## Cu2O [Pn-3m, No. 224], vacancy on the oxygen sublattice
HSE06 results
remark: shallow levels aren't counted
stable charge state for all Fermi levels in the gap: 0 e

## (Y0.896Lu0.104)2O3 [Ia-3, No. 206], random mixed crystal
r2SCAN results
E_form: -3.87 eV/atom

## harmunite (CaFe2O4), (101)-oriented surface, outermost layer O (out of FeO), subsurface O, Fe (out of FeO) and Ca
r2SCAN+U results
specific surface energy: 1.36 J m-2

## Al4OSi6Sr10 (011) [Immm, No. 71], outermost layer half a plane of SrO, subsurface Si
r2SCAN results
specific surface energy: 0.81 J m-2

## CoCr4NiS8 (110) [F-43m, No. 216], outermost layer half a plane of S, subsurface half a plane of Cr, half a plane of S and NiCoCr2S4
r2SCAN results
outward relaxation of surface S atoms relative to the slab center: -0.06 Å

## Cu2CdGeTe2Se2 [I-42m], random alloy
r2SCAN+rVV10 results
volume: 25.4 A^3/atom

## I3Pr3Ru (10-1) [P21/m, No. 11], outermost layer 2 I, subsurface 2 Pr
r2SCAN+rVV10 results
outward relaxation of surface I atoms relative to the slab center: -0.07 Å

## SrZnSbF [P4/nmm], (100) surface, ending in SrZnSbF over SrZnSbF
r2SCAN results
outward relaxation of surface Sr atoms relative to the slab center: -0.27 Å
outward relaxation of surface Zn atoms relative to the slab center: -0.28 Å
outward relaxation of surface Sb atoms relative to the slab center: 0.22 Å
outward relaxation of surface F atoms relative to the slab center: -0.17 Å